Calculated properties

Calculations on a S-for-As substitution (SAs) (next to 4 Al) in InGaAl4As6 (#3) (1 in 12) with LDA (remark: doubtful: it includes the strain energy of another functional's geometry) yield an energy of substitution of -0.02 eV.
With MACE-MPA-0 (machine-learned potential), we obtain for a (100)-oriented surface of ScAu2 (#139) (5.3 Å film) a surface energy per unit area of 1.36 J m-2.
With PBEsol, we obtain for a neutral H interstitial in In3AlO6 (R3) (40-atom cell, from the pure elements) a formation enthalpy of 0.97 eV.
With LAK, we obtain for a Bi-for-As substitution (BiAs) (next to 4 Ga) in Ga3AlAs4 (#38) (1 in 16) (remark: doubtful: it includes the strain energy of another functional's geometry) an energy of substitution of 1.45 eV.
Calculations on a sheet of In2SeS (Cm) (2 layers) with r²SCAN+rVV10 yield a cleavage energy E_cl of 0.24 J m-2.
Calculations on a nanosheet of 2H-CdI2 (2 layers) with LAK yield an ionization energy of 6.57 eV.
With PBEsol, we obtain for a Ta-for-Ti substitution (TaTi) in TiNiSi2 (#123) (1 in 8) a DOS within ~0.4 eV of E_F of 0.504 states/eV per atom.
Calculations on SnSi2Ge3 (Imm2) with SevenNet-0 (machine-learned potential) (remark: without LO-TO splitting) yield a highest Γ-point phonon frequency of 336 cm^-1.
Calculations on Cd4Se2STe (#25) with PET-OMat-S (machine-learned potential) yield a bulk modulus of 43 GPa.
Calculations on P at a substitutional site (PC) in a sheet of C (2.08% P) with r2SCAN (remark: doubtful) yield a separation of the outermost nuclei along the surface normal of 1.160 angstrom.
Calculations on Sb substituting for Se (next to 2 Nb and 1 W) in NbW2MoSe8 (Pmm2) (12.5% Sb) with r²SCAN+D3(BJ) yield a lattice constant a of 3.274 angstrom, a lattice parameter b of 13.49 angstrom, a length of lattice vector c of 5.815 angstrom, a mean distance between the dopant and its 3 nearest neighbours of 2.884 angstrom and a change in average atomic volume of 2.739 %.
With PBE, we obtain for neutral B in an interstitial position (B_i) in Na2Au2PbGe (#8) (24-atom cell) a maximum atomic displacement in the host lattice of 0.404 angstrom.
Calculations on CaMnSi (#129) with PBE+D2 yield a total magnetic moment per atom of 0.66 μ_B/atom.
When undoped Al2O3 (phase not stated) is measured, the band gap is 8.7 eV. Calculations on F substituting for O in Al2O3 (R-3) (1 in 24) with PBE+D4 yield a calculated widest DOS gap near the Fermi level E_F of 5.346 eV and a calculated electronic gap between occupied and empty levels of 0.000 eV.
Calculations on a (100)-oriented surface of BaCdSbF (#129) (4.6 Å film) with PBE yield an average nearest-neighbor distance of 2.689 angstrom, a film thickness measured between the outermost atomic centers of 3.362 angstrom and a minimum atomic pair distance r_min of 2.540 angstrom.
With PBE, we obtain for an As-for-Se substitution (AsSe) in Pb2SSe (#166) (1 in 7) an energy of substitution of 1.37 eV.